compound & case & functional & remark & mean static relative permittivity & static k-value in the a direction & ε$_{b}$(0) & static ε$_{r}$ along c \\
\hline
rutile TiO$_{2}$ with 1 Ti replaced by Zn and 2 interstitial hydrogen in a supercell of 8 formula units & minimum-energy arrangement among those tried, cell and ions relaxed to zero stress, Cm, a ≤ b along the undistorted rutile axes, single-domain state, fixed cell, 0 K & GGA-PBEsol & the same calculation in r2SCAN+rVV10 missed its lab check; undoped rutile TiO2 comes out much too soft & 61.0 & 43.4 & 43.0 & 96.5 \\